Calculated properties

Task: estimate the r2SCAN meta-GGA result for orthorhombic Ti-Nb-In compound Ti2NbIn (No. 65).
Answer: a-axis lattice constant 4.751 Å, lattice constant b 4.761 Å, lattice parameter c 6.474 Å, crystal density 6.881 g cm⁻³, nearest-neighbor distance averaged over all atoms 2.835 Å and mean bond length at the Nb site for 8-fold coordination 2.795 Å

Q: What does DFT (PBEsol) give for tetragonal La-Ti-In compound LaTi2In3 (No. 123)?
A: The softest optical mode frequency at q = 0 (negative if unstable) is 73.32 cm-1.

Q: What does PET-MAD-S 1.6 (machine-learned potential) give for tetragonal GeSi2 (No. 141)?
A: The mean atomic volume is 20.9 Å3/atom.

Q: What does PET-OMAD-S (machine-learned potential) give for Al2SiSe (I-42d)?
A: The elastic constant C44 is 38.37 GPa, the ν_H is 0.285, the polycrystalline longitudinal elastic wave velocity v_l is 5.987 km s⁻¹, the polycrystalline shear wave velocity is 3.283 km s⁻¹ and the Debye temperature Θ_D from the average sound velocity is 381.7 K.

Q: What does HSE06 hybrid DFT give for rhombohedral barium bismuthate (+2.25% biaxial strain in the (11-20) plane, other dimensions held)?
A: The avg. in-plane stress (+ = tension) is 5.249 GPa.

Q: What does mBEEF give for rhombohedral RbK3SeTe (No. 160)?
A: The formation energy per atom is -1.22 eV/atom.

Task: estimate the AM05 result for trigonal tantalum zirconium tungsten carbide (TaZr2W3C3) (No. 156) (remark: doubtful: it includes the strain energy of another functional's geometry).
Answer: formation energy per atom -0.38 eV/atom

Q: What does WC give for monoclinic Ti-Cu-Al compound Ti3CuAl2 (No. 6)?
A: The mean density of states in a window of roughly ±0.2 eV centred on E_F is 0.706 states/eV per atom.